DFT-HSE06 gives MnNa₂O₈Sn₃ (No. 160) a computed energy gap of 2.5 eV.
DFT-HSE06 gives AsNiO₃ (No. 1) a computed min. direct gap of 4.36 eV, a density of 5.01 g/cc and a signed distance to the hull of all other phases (positive above) of 40 meV atom⁻¹.
r²SCAN+D4 gives C₆H₁₀S (No. 15) a lattice energy UL of 64.0 kJ/mol.
DFT-r2SCAN predicts that Fe₃NiSi (No. 166) has a bulk modulus K of 194 GPa.